HSE06 gives the (001) surface of Ir5Al6 [Immm] (19.0 Å film) (remark: doubtful: the k-mesh, or the interpolation on it, may be too coarse) an electron work function of 4.8 eV.

vdW-DF predicts that the (100) surface of Li2RuSnO6 [Pnn2] (7.4 Å film) (remark: doubtful) has an electron work function of 6.0 eV.

PBEsol predicts that a (110) slab of MgAg2Cu (≈11 Å thick, Ag → Li substitution at the outermost Ag sites) has an electron work function of 3.7 eV.

r2SCAN gives tetragonal Ga2SnBi2(101) [I4/mmm, #139] (7.5-Å-thick slab) an electron work function of 4.0 eV.

vdW-DF3-opt1 predicts that hexagonal TaZn3(0001) [P6_3/mmc, #194] (20.0-Å-thick slab) has an electron work function of 4.5 eV.

HSE06 predicts that the (001) surface of Ta2Mo9 [P-1] (13.6 Å film) has an electron work function of 3.7 eV.

WC gives tetragonal Ti3MnPd4(110) [P4/mmm, #123] (10.9-Å-thick slab) an electron work function of 4.2 eV.

r2SCAN gives the (110) surface of CrRu5Al4 [P4/mmm] (6.3 Å film) (remark: doubtful) an electron work function of 4.8 eV.

r2SCAN gives tetragonal SrIrSi(100) [P4/nmm, #129] (12.2-Å-thick slab) an electron work function of 3.1 eV.

LDA predicts that a neutral Te-on-Se antisite in a sheet of ZrTiSe2Te2 (periodic cell with 36 atoms) has an electron work function of 5.3 eV.

v2-sregTM predicts that a (110) film of VPt8 (about 12 Å thick) has an electron work function of 5.4 eV.

HSEsol gives tetragonal Hf2Sb(001) [I4/mmm, #139] (18.9-Å-thick slab) an electron work function of 4.3 eV.

MS-B86bl gives tetragonal HfMoN(100) [P4/nmm, #129] (9.5-Å-thick slab) an electron work function of 3.3 eV.

PBEsol predicts that the (100) surface of Ta2AlO6 [P42/mnm] (4.6 Å film) has an electron work function of 4.0 eV.

HSE06 predicts that the (10-10) surface of Sc3Rh4Zn [R-3m] (5.1 Å film) has an electron work function of 3.6 eV.

LDA predicts that orthorhombic Cu2SnTe3(010) [Imm2, #44] (12.9-Å-thick slab) has an electron work function of 4.7 eV.

r2SCAN gives orthorhombic ZrIr2Si(001) [Cmcm, #63] (6.9-Å-thick slab) an electron work function of 4.6 eV.

r2SCAN+rVV10 predicts that tetragonal BaSrCa2Sb2O(100) [I4mm, #107] (7.2-Å-thick slab) has an electron work function of 3.2 eV.

rev-vdW-DF2 predicts that a (001) film of Ir2Ni (about 12 Å thick ({110} on the underlying cubic axes), with Cu for the outermost Ir) has an electron work function of 4.6 eV.

LDA gives orthorhombic BaGa2Si2(100) [Cmcm, #63] (6.4-Å-thick slab) an electron work function of 3.8 eV.

Measurements on Al (Fm-3m) find a work function of 4.1 eV (metal in Al-SiO2-Si contact). r2SCAN+D3(BJ)-ATM predicts that hcp Al(10-11) [P6_3/mmc, #194] (19.6-Å-thick slab) has an electron work function of 4.1 eV.

HSE06 gives a (001) slab of RuNiSi (thickness ≈ 10 Å, indices referred to the ordered cell, Pd substituted for the outermost Ni) an electron work function of 4.6 eV.

HSE06 predicts that tetragonal Ta3In(110) [P4/mmm, #123] (9.6-Å-thick slab) has an electron work function of 4.8 eV.

r2SCAN predicts that tetragonal ScZrRuAg(110) [P4mm, #99] (6.7-Å-thick slab) has an electron work function of 3.9 eV.